Simulation summary

Zr3NiRhPdAl3 (P-6) / r2SCAN / interband ε2 (3 eV): 15 / interband ε2 (5 eV): 9.5
Ag4 Mg1 Sb2 (R-3m) / r2SCAN / mean Bader basin volume (Mg): 7.5 Å³ / mean Bader basin volume (Ag): 18.7 Å³ / mean Bader basin volume (Sb): 32.3 Å³
C3 Mn2 Y2 (C2/m) / r2SCAN / mean Bader basin volume (Y): 13.9 Å³ / mean Bader basin volume (Mn): 10.1 Å³ / mean Bader basin volume (C): 13.9 Å³
Ca1 Cr1 F6 Li1 (P312) / r2SCAN+U / energy above hull: 0.0 meV/atom / density: 3.23 g/cm³
ZrTi2Ru (Immm) / r2SCAN / reflectance (450 nm): 55 % / reflectance (550 nm): 58 % / reflectance (633 nm): 59 % / reflectance (650 nm): 59 %
Ni2 Pd2 Pt1 (Immm) / r2SCAN / formation energy: 0.0 eV per atom
Au1 Ba4 Bi2 (R-3m) / r2SCAN+rVV10 / absorption of a small sphere in water (400 to 700 nm): 12 μm²/μm³ / absorption of a small sphere in water (700 to 1350 nm): 4.7 μm²/μm³
O14 P5 Tm1 (C2/c) / r2SCAN / mean electron effective mass: 0.55 electron masses